First-principles data

Compound  Symmetry  Theory  Result
ScTi2N3  P-3m1  DFT-r2SCAN  resistivity at 300 K of a square wire 8 nm wide in r2SCAN 34.9 μΩ cm
tetragonal Al16Ni3Y4  P4/mmm  DFT-r2SCAN  bulk modulus 97 GPa
monoclinic LaBa3O4(100) surface  C2/m  r²SCAN+rVV10  surface energy 0.57 J/m2
cubic Sn3Te4  Pm-3m  DFT-r2SCAN  bulk modulus 43 GPa